Formula & Space group & Case & Method & Remark & CBM depth below vacuum [eV] & measured \\
\hline
4H-GaSe & - & two-dimensional (2D) nanosheet, 2 layers thick & DFT (LDA) & - & 4.4 & GaSe (phase not stated): electron affinity 3.35 eV \\
ordered In$_{0.5}$Ga$_{0.5}$S & P6$_3$mc, no. 186 & two-dimensional (2D) nanosheet, 1L & PBE+D3(BJ) & doubtful & 4.6 & - \\
2H-WTe$_2$ & - & two-dimensional (2D) nanosheet, 2 layers thick & HSE06@PBE & - & 3.3 & - \\
SnSSe & - & sheet & HSE06@PBE & - & 5.2 & - \\
α-CsReO4 & I41/amd & (001) surface, 7.3 Å film & DFT-PBEsol & - & 3.0 & - \\
BiSbSe$_3$(100) & Pnma, no. 62 & t$_{film}$ = 11.6 Å & WC & - & 4.3 & - \\
Cs$_2$PtBr$_6$ & - & (110)-oriented film, thickness ≈ 8 Å, I substituted for the outermost Br & r2SCAN+rVV10 & - & 4.8 & - \\
Hf$_2$ZrS$_6$ & - & two-dimensional (2D) nanosheet & DFT-PBEsol & - & 5.3 & - \\
monoclinic HfO$_2$(010) & P2$_1$/c, no. 14 & t$_{film}$ = 10.3 Å & rSCAN & - & 1.6 & HfO2 (phase not stated): electron affinity 2.5 eV \\
Ge$_2$BiSb$_3$Te$_8$ & Cm, no. 8 & two-dimensional (2D) nanosheet, 1L & DFT-PBEsol & doubtful & 4.3 & - \\
GeBi$_2$Te$_4$ & - & two-dimensional (2D) nanosheet, +3% in-plane biaxial strain & DFT-HSE06 & doubtful: the step to a band edge, which was taken from another method's bands, may not hold here & 4.7 & - \\
ordered PtS$_{0.5}$Se$_{1.5}$ & Pm, no. 6 & two-dimensional (2D) nanosheet, 2 layers thick & DFT-PBE & doubtful & 5.0 & - \\
rock-salt AgCl & Fm-3m & (110) surface, 21.2 Å film & DFT-PBEsol & - & 4.7 & AgCl (Fm-3m): electron affinity 3 eV \\
MgO(001) & - & t$_{film}$ = 10.5 Å & PBE0@PBE & - & 1.0 & MgO (Fm-3m): electron affinity 0.85 eV \\
Zn2STe & R3m & (11-20) surface, 8.1 Å film & revPBE & - & 3.4 & - \\
wurtzite CuCl & P63mc & (11-20) surface, 3.7 Å film & DFT-PBEsol & - & 3.2 & - \\
Ge$_2$BiSbTe$_5$(010) & Cm, no. 8 & t$_{film}$ = 9.1 Å & HSEsol & doubtful & 4.5 & - \\
ordered InP$_{0.5}$As$_{0.5}$(11$\bar{2}$0) & R3m, no. 160 & t$_{film}$ = 10.7 Å & DFT-HSE06 & - & 4.0 & - \\
WSSe & - & neutral selenium vacancy (V$_\text{Se}$) in a sheet, simulation box of 36 atoms & DFT-PBE & doubtful & 3.9 & - \\
La$_2$ScInO$_6$(010) & P2$_1$/c, no. 14 & t$_{film}$ = 8.8 Å & DFT-PBEsol & - & 2.9 & - \\
ordered Al$_{0.5}$Ga$_{0.5}$N(100) & Pca2$_1$, no. 29 & t$_{film}$ = 13.7 Å & PW91 & - & 3.6 & - \\
WSiC$_2$(11$\bar{2}$0) & P3m1, no. 156 & t$_{film}$ = 7.7 Å & DFT-PBE & - & 4.7 & - \\
In$_2$GaSb$_2$As(010) & Cm, no. 8 & t$_{film}$ = 6.7 Å & DFT-r2SCAN & - & 4.4 & - \\
rutile GeO$_2$(100) & - & t$_{film}$ = 8.9 Å & LAK & - & 5.8 & - \\